| Compound | Theory | Remark | Result |
|---|---|---|---|
| Pt(100) grown on TiNiSn(100) | r²SCAN+rVV10 | - | shortest film–substrate distance 2.37 angstrom; dipole-induced potential shift at the interface 1.65 eV |
| Sb2Te(0001) grown on rhombohedral MoS2(0001) | r²SCAN+rVV10 | this method failed a lab check: work of separation | separation work 0.281 J/m² |
| GeI2/SnSe2 van der Waals heterostructure | r²SCAN+rVV10 | - | binding energy E_b 11.2 meV/Å^2; interlayer spacing 3.62 angstrom; interface dipole (ID) -0.0847 eV |
| Te(10-10) grown on In2Ge2O7(110) | r²SCAN+rVV10 | - | separation work 0.337 J/m²; shortest film–substrate distance 2.70 angstrom; dipole-induced potential shift at the interface -0.580 eV |